r²SCAN predicts that V5W4Si7 (I222) (no spin) has a ρ of 9.23 g/cm^3, a cohesive energy Ec of 5.87 eV per atom and a total density of states (TDOS) at EF of 0.522 per eV per atom.

BEEF-vdW gives mackinawite (FeS) a ρ of 3.85 g/cm^3 and a total density of states (TDOS) at EF of 0.17 per eV per atom. In the lab, it shows a density of 4.3 g/cm³ (mackinawite, natural mineral, minor Ni, calculated from X-ray cell).

r2SCAN+rVV10 predicts that monoclinic CoMn2S3 (C2) has a ρ of 3.69 g/cm^3, an energy relative to the most stable decomposition products of 19 meV per atom and a cohesive energy Ec of 4.41 eV per atom.

r2SCAN+rVV10 gives triclinic BiS5Sb2 (P-1) a ρ of 5.15 g/cm^3, an energy relative to the most stable decomposition products of 25 meV per atom, a cohesive energy Ec of 3.26 eV per atom and a total density of states (TDOS) at EF of 0.02 per eV per atom.

r²SCAN gives trigonal Ge2Sr a ρ of 5.08 g/cm^3, an energy relative to the most stable decomposition products of -46 meV per atom, a cohesive energy Ec of 3.76 eV per atom and a total density of states (TDOS) at EF of 0.09 per eV per atom.

r2SCAN+U predicts that monoclinic Ge2MoO6 (C2/c) has a ρ of 4.70 g/cm^3 and an energy relative to the most stable decomposition products of 109 meV per atom.

GGA-PBEsol gives NaCo2Se2 (I4/mmm) a ρ of 5.76 g/cm^3, an energy relative to the most stable decomposition products of 101 meV per atom and a total density of states (TDOS) at EF of 0.75 per eV per atom.

r²SCAN gives orthorhombic ordered Zr0.5Ti0.5O2 (Pca21) a ρ of 5.15 g/cm^3, an energy relative to the most stable decomposition products of 8 meV per atom and a cohesive energy Ec of 7.15 eV per atom. As measured, Zr0.5Ti0.5O2 (orthorhombic, Pbcn) has a density of 5.15 g/cm³ (theoretical density from unit cell).